With HSE, we obtain for polar orthorhombic (Pca2_1) HfO2, Al on 12.5% of cation sites, Ti on 6.25% of cation sites, compensating O vacancies on 3.12% of O sites (zero pressure, one Hf26Al4Ti2O62 SQS) (remark: the polar phase is strongly distorted) a one third of the trace of the static dielectric tensor at fixed strain of 30.3, a clamped static relative permittivity along a (long axis) of 19.6, a b-axis static k value at fixed strain of 29.7 and an ε33^S (static, polar axis c) of 41.7. Calculations on NbIr [No. 51] with HSE (remark: not checked against measurements; the lattice has imaginary phonons at 295 K in one or more functionals) yield a ballistic conductance per unit area across the (111) plane of 0.972 ×10¹⁵ S/m² and an average Sharvin conductance per unit area over all plane orientations of 0.873 ×10¹⁵ S/m². With B2GP-PLYP-D3(BJ)//ωB97X-D3(BJ), we obtain for the gas-phase dissociative electron attachment e⁻ + SnMeCl → SnMe + Cl⁻ (remark: not checked against measurements) a 0 K thermochemical threshold energy of 0.46 eV. Calculations on an Y_{Si} center in diamond cubic Si [No. 227] (charge 0, spin 1/2, about C1 symmetry, nucleus: Si with 4 Si at 2.34 to 2.36 Å, 5.27 Å from the atom with the most spin) with PBEsol on HSE06 geometries (remark: sensitive to the k-mesh; the isotropic part lacks core polarization) yield an A_iso(²⁹Si) of -15.3 MHz and a ²⁹Si anisotropic hyperfine parameter b (with A∥ = a + 2b) of -2.53 MHz. With r²SCAN+rVV10, we obtain for NF3 on an isolated monolayer of MoS2 (molecular adsorbate, areal density 0.72 nm⁻²) an adsorption-induced deformation energy of the surface of 0.00 eV, an adsorbate preparation energy of 0.00 eV, an adsorbate-surface interaction energy E_int at the adsorbed geometry of -0.17 eV, a ΔEc,nl on adsorption (nonlocal dispersion term) of -0.14 eV, a ΔE_ZPE on adsorption of 0.01 eV and a highest harmonic wavenumber of the adsorbate of 1037 cm⁻¹. With PBE0-D3(BJ)//ωB97X-D3(BJ), we obtain for the gas-phase dipolar dissociation e⁻ + Mo(C2H4)(CO)2 → Mo(CO)2⁻ + C2H4⁺ + e⁻ (remark: not checked against measurements) a 0 K thermochemical threshold energy of 10.93 eV. Calculations on gaseous Si(NMe2)3(OEt)⁺ (doublet, cation of: tris(dimethylamino)(ethoxy)silane) with ωB97X-D3(BJ) yield a highest Hirshfeld spin population of any NMe2 group of 0.61 and a spin population on the ethoxido ligand from Hirshfeld analysis of 0.00. Calculations on C14 Laves phase CsNa2 (relaxed using the r2SCAN functional) with LAK + Boltzmann transport with a constant mean free path (remark: not checked against measurements) yield an orbital MR (B ⊥ I, Bλ = 100 T nm, three-axis average) of 2.8 %, an orbital MR (B ⊥ I, Bλ = 1000 T nm, three-axis average) of 67 %, a longitudinal orbital MR (three-axis average, field × mean free path = 100 T nm) of 0.72 % and a longitudinal orbital MR (three-axis average, field × mean free path = 1000 T nm) of 9.4 %.